DFT results

formula & symmetry & case & functional & remark & result \\
\hline
the aqueous cleavage of the Sc-N bond of ScF2(H2O)-NHSc(OH)2(H2O) (a cluster model of ScN) by HF with H3O⁺ & - & 3 further explicit waters, etchant at 1 mol/L, its parts already together, a path on which the metal first binds the new group & LC-ωPBE-D3(BJ)/SMD//B3LYP-D4 & this method missed its lab check; the change with temperature is unreliable; the metal has fewer neighbors than in many solids, so may react far more easily than its film; the metal may hold too few waters; ωB97M-V's barriers on metals are below measured ones; forms with a further bridge, which can be much lower, were left out & log10 of the Eyring rate constant per bond (s⁻¹) at 80 °C and 1 M preassociated etchant 4.7 \\
iridium & Fm$\bar{3}$m, No. 225 & triangular Ir island of 6 atoms on the (111) surface, unreconstructed, one layer high on the crystal's own sites, 6×6 cell, bounded by A steps (square microfacets) & GGA-PBEsol & - & energy gain upon relaxation 1.04 eV; average nearest-neighbor distance within the island 2.578 Å; mean height relative to the bare terrace 2.09 Å \\
wurtzite GaN with Lu on 33.3% of the cation sites & - & (0001) film at +3% biaxial strain, one quasi-random Ga32Lu16N48 cell, uniform polarization reversal through the layered hexagonal structure & r2SCAN+rVV10 & - & mean anion displacement relative to the cations 0.988 Å; average effective charge carried by an anion during switching -3.16 e \\
non-crystalline In–Ga–Zn oxide with [In]:[Ga]:[Zn] = 4:1:1 & - & Ga atom (bonded to 4 O; 3.73 Å from the defect) at an O vacancy (charge +2; the missing O was bonded to 2 In and 1 Ga; nearest metals In at 2.0 Å, Ga at 2.1 Å, In at 2.7 Å, Zn at 3.1 Å and Ga at 3.1 Å) & HSE06 on r2SCAN geometries & such values missed their lab check; a learned potential made the glass & ⁷¹Ga QCC (C_Q) -17.4 MHz \\